Simulation summary

Within RPA+ on r2SCAN's orbitals, the sulfur–vacancy pair moving on the oxygen sublattice in zircon-type hafnium silicate (q = 0) (remark: At the highest saddle the closed shell isn't the lowest electronic state; this method missed its lab check) is found to have an E<sub>mig</sub> for diffusion in three dimensions of 4.28 eV.
Within DFT-r2SCAN, a neutral Ir vacancy in MoIr3 [P63/mmc] (Ir-rich) is found to have an unrelaxed defect formation energy of 2.68 eV and a ΔM<sub>tot</sub> of 0.0 Bohr magnetons.
S on Se's site in BiRhSe [P213] (in the growth that favours it most) was studied in r2SCAN with HSE06 band edges, where its formation energy at the VBM for charge state 0 equals 0.11 eV.
Tantalum diffusing interstitially in monoclinic zirconia [P2<sub>1</sub>/c] (q = +2, unpaired electrons: 1) was studied in DFT-r2SCAN, where its migration barrier along [1 0 1] equals 2.61 eV and its upper bound for the barrier height of long-range 3-D migration equals 2.94 eV.
The (P<sub>Si</sub> + P<sub>Si</sub>) complex in zinc-blende Si<sub>0.5</sub>Ge<sub>0.5</sub> (ordered arrangement of the alloy atoms) was studied in DFT-r2SCAN (remark: P_Si–P_Si(+2) can rearrange into a lower defect; P_Si–P_Si can rearrange into a lower defect), where its lowest energy found relative to the nearest-neighbour configuration for defects 5.55 Å apart in charge state +2 equals -0.08 eV.
orthorhombic RhOF [Pmmn] was studied in r2SCAN+rVV10, where its V/N equals 11.4 Å³/atom.
Within r2SCAN+rVV10 with HSE06 band edges, N<sub>Te</sub> in tetragonal NaCsTe [P4/nmm] (optimal growth conditions for forming the defect) is found to have a formation energy with the Fermi level at midgap of 2.74 eV.
a (131)-oriented orthorhombic CuLaGe<sub>2</sub> surface [Cmcm] (Cu termination above Ge) was studied in DFT-r2SCAN, where its outward displacement of the outermost Cu atoms relative to the slab centre equals -0.46 angstrom.
a (100)-oriented tetragonal VNb<sub>2</sub>O<sub>6</sub> surface [P4<sub>2</sub>/mnm] (3 O termination above Nb<sub>2</sub>V, from the bulk band edges) was studied in DFT-r2SCAN, where its electron affinity (EA) equals 5.08 eV.
Within r2SCAN+rVV10, SrLaCu2 [R3m] is found to have an exfoliation energy per unit area of 54.2 meV Å⁻², a layer exfoliation energy (ΔE<sub>exf</sub>) of 212 meV/atom, a density of states D(E<sub>F</sub>) of the free-standing layer of 0.79 per eV per atom, a work function difference ΔΦ between the two faces of the monolayer of 0.03 eV and a monolayer thickness between outermost atomic centers of 3.77 angstrom.
Within r2SCAN+rVV10, a self-trapped hole in MgCd4S5 [R3m] (remark: no self-trapped carrier was found) is found to have a polaron self-trapping energy of 0.00 eV.
Within r2SCAN+rVV10, Bi14PdBr16 [P-1] is found to have an E above hull of 17 meV/atom, a cohesion energy of 2.62 eV/atom, a theoretical density of 6.70 g/cm3 and an E<sub>form</sub> (SOC) of -0.520 eV/atom.
The (001) surface of ZnGa2O4 [Imma] (ending in half a plane of Ga2O4 over Ga) was studied in DFT-r2SCAN, where its surface energy equals 1.31 J/m2.
Te on P's site next to a vacancy of Ga in zinc-blende GaP [F-43m] was studied in DFT-r2SCAN, where its lowest energy found relative to the nearest-neighbour configuration for defects 4.52 Å apart in charge state -2 equals 0.94 eV.
Within DFT-r2SCAN, V<sub>Zr</sub><sup>×</sup> in CrB-type PtZr (Zr-rich chemical potentials) is found to have a formation enthalpy of 3.98 eV.
Within r2SCAN+U, monoclinic V<sub>5</sub>Ba<sub>5</sub>O<sub>14</sub> [C2/m] is found to have an E<sub>form</sub> of -2.90 eV/atom.